Computed values

- reaction Ru(tmm)(CO)* → Ru(CO)* + tmm* on Ru/Si-terminated CsCl-type RuSi(110), tmm: trimethylenemethane: RPBE//rev-vdW-DF2 (remark: the barrier may be too low, as DFT didn't follow the whole path; DFT didn't follow the whole path) transition-state energy relative to the adsorbed reactant 1.95 eV
- surface decomposition of SiCl<sub>2</sub>I* to SiCl<sub>2</sub>* + I* on the Si termination of NbSi<sub>2</sub>(10-12): rev-vdW-DF2 (remark: this method missed its lab check) transition-state energy relative to the adsorbed reactant 0.08 eV
- dissociation of Al(N(CH<sub>3</sub>)<sub>2</sub>)I2* into AlI<sub>2</sub>* and N(CH<sub>3</sub>)<sub>2</sub>* on Al-terminated Al<sub>3</sub>Ti(110): optB88-vdW//rev-vdW-DF2 (remark: the same calculation in rev-vdW-DF2 missed its lab check) transition-state energy relative to the adsorbed reactant 0.85 eV, transition-state energy referenced to the vapor-phase reactant -1.85 eV
- PFO(ads) → PF(ads) + O(ads) on the Ru(0001) surface: RPBE//rev-vdW-DF2 transition-state energy relative to the adsorbed reactant 1.08 eV